First-principles data

Calculations on an O atom (bonded to 2 In, 1 Ga and 1 Zn; 3.26 Å from the defect) at an O vacancy (charge +2; the missing O was bonded to 1 In, 1 Ga and 1 Zn; nearest metals Zn at 2.3 Å, In at 2.6 Å, Ga at 2.7 Å, Zn at 3.2 Å and In at 3.4 Å) in amorphous form of InGaZnO₄ with LAK on r²SCAN geometries (remark: such values missed their lab check; a learned potential made the glass) yield a ¹⁷O quadrupolar coupling constant C_Q of -1.26 MHz.